Calculated properties

crystal; space group; theory; remark; result
Cu2 Mg1 Sc1; P6_3/mmc; DFT (PBEsol); -; E_f -0.18 eV atom⁻¹
Ag1 Al1 F6; R-3; hybrid DFT (HSE06); doubtful: a missing or small moment may come from starting with too little spin, or none; calculated E_gap 0.00 eV